DFT results

the MnCo₃B₂(010) surface (Fmm2) was studied in r2SCAN meta-GGA, where its surface energy equals 2.90 J/m².
Within r²SCAN+rVV10, the CsYAc₂Sb₂Te₂(01-18) surface (R-3m) is found to have a surface energy of 0.50 J/m².
Within r2SCAN meta-GGA, the (01-18) surface of Ba2P (R-3m) (remark: perhaps lowered by a distortion) is found to have a surface energy of 0.38 J/m².
Within r2SCAN meta-GGA, the LaIr₂InN(001) surface (Cmcm) (remark: perhaps lowered by a distortion) is found to have a surface energy of 1.07 J/m².
the Ca₂CuAl₂Si₃(01-11) surface (P3m1) was studied in DFT (PBEsol), where its surface energy equals 0.93 J/m².
Within r2SCAN meta-GGA, the LaNi₄B(0001) surface (P6/mmm) (ISPIN = 1) is found to have a surface energy of 1.67 J/m².
Within r2SCAN meta-GGA, the Zr₅Pt₂In₄(210) surface (Pnnm) is found to have a surface energy of 1.57 J/m².
The (100) surface of Ta2Os5GeB2 (P4/mbm) was studied in DFT (PBEsol), where its surface energy equals 3.17 J/m².
the kappa-Al₂O₃(120) surface was studied in r2SCAN meta-GGA, where its surface energy equals 1.85 J/m². In experiments on Al2O3 (phase not stated), the mean surface energy is 0.905 J/m² (face).
Within r²SCAN+rVV10, the NaMgAl₁₃Te₂₀(10-1) surface (P1) (remark: may be polar) is found to have a surface energy of 0.32 J/m².
Within r2SCAN meta-GGA, the HfTa₃Si₂(111) surface (Fmm2) is found to have a surface energy of 2.61 J/m².
the BaLa₂O₂N(0001) surface (P-3m1) was studied in r²SCAN+rVV10, where its surface energy equals 0.97 J/m².
the ordered Sr₀.₅Ca₀.₅HfO₃(100) surface (Pmc2₁) was studied in r²SCAN+rVV10, where its surface energy equals 1.51 J/m².
Within r2SCAN meta-GGA, the (0001) surface of WTc3 (P63/mmc) is found to have a surface energy of 2.41 J/m².
The (101) surface of ScRu2Ga (P4/mmm) was studied in r2SCAN meta-GGA, where its surface energy equals 1.84 J/m².
Within r2SCAN meta-GGA, the MgNb₂O₆(0001) surface (P-3) is found to have a surface energy of 0.61 J/m².
the Ni₉Si(010) surface (Cmmm) was studied in r2SCAN meta-GGA, where its surface energy equals 2.35 J/m².
Within r2SCAN meta-GGA, the PdPtGaAl(001) surface (P2₁) is found to have a surface energy of 1.36 J/m².
the KPdVO₄(001) surface (C2/m) was studied in r²SCAN+rVV10 (remark: may be polar), where its surface energy equals 0.91 J/m².
Within r2SCAN meta-GGA, the (10-10) surface of BaCa2H6 (P-62m) is found to have a surface energy of 0.47 J/m².
Within r2SCAN meta-GGA, the Pd₃Ge(011) surface (Pnma) is found to have a surface energy of 1.37 J/m².
the CsAlS₂(130) surface (C2/c) was studied in r2SCAN meta-GGA, where its surface energy equals 0.20 J/m².
Within r2SCAN meta-GGA, the (0001) surface of Ta3CdP2S2 (R-3m) is found to have a surface energy of 0.24 J/m².
Within r²SCAN+rVV10, the (110) surface of NaInTe2 (I4/mcm) is found to have a surface energy of 0.26 J/m².